Q: What does r2SCAN give for CoIr₂S₄ (Fd3̄m, #227)?
A: The mass per unit volume is 7.86 g/cc, the energy relative to competing phases is -10 meV per atom and the E_coh is 4.91 eV atom⁻¹.

Q: What does HSE06 give for Cs2Au2ICl5 (I4mm)?
A: The computed E_gap is 1.29 eV.

Task: estimate the a learned potential, harmonic, on a structure that the potential relaxed and DFT didn't result for ScZr₇Co₁₆In₈ (Fm3̄m, #225).
Answer: wavenumber of the lowest-lying q = 0 optical phonon computed with an ML potential (negative for an unstable mode) 110 cm^-1, highest Γ-point phonon frequency without LO-TO splitting (machine-learning potential) 253 cm^-1, lowest phonon frequency at cell-doubling wavevectors from a machine-learning potential (negative if imaginary) 61 cm^-1, imaginary soft-mode frequency from an ML potential (most negative value, 0 if none) 0 cm^-1, upper limit of the phonon spectrum predicted by an ML potential 255 cm^-1 and mean phonon frequency ⟨ω⟩ (MLIP) 173 cm^-1

Q: What does HSE06 give for KH₄BO₄ (I4̄, #82)?
A: The computed minimum direct band gap is 7.54 eV.

Q: What does r2SCAN+U give for Li₃CoNbO₅ (P1, #1)?
A: The formation energy per atom is -2.38 eV atom⁻¹.

Q: What does a study of an altermagnet's splitting in HSE06 (with r2SCAN+U+rVV10's k-mesh correction) give for NaTiCl₃ (Fddd, #70) (remark: from a coarse k-mesh)?
A: The mean altermagnetic spin-splitting energy calculated with the HSE06 hybrid functional is 0.023 eV.

Q: What does PBE give for Tl₂PbCdSe₄ (C2, #5) (compare: mixture)?
A: The Eg (PBE) is 0.59 eV.

Task: estimate the r2SCAN+U result for Bi₂CoFeO₆ (P2/c, #13).
Answer: computed E_gap 1.15 eV